compound & space group & case & theory & E$_{vac}$ − E$_{CBM}$ [eV] \\
\hline
SrCd$_2$As$_2$ & No. 164 & (0001) slab, top layer Cd, then As, from the bulk band edges & HSE06 & 3.34 \\
beta-Ba$_3$Y(BO$_3$)$_3$ & - & (31$\bar{4}$2) slab, top layer Ba (out of Ba$_3$B$_3$O$_4$), then O, half a layer of O, half a layer of O, Ba$_2$B$_3$O$_4$ (out of Ba$_3$B$_3$O$_4$) and O, from the bulk band edges & r²SCAN & -0.46 \\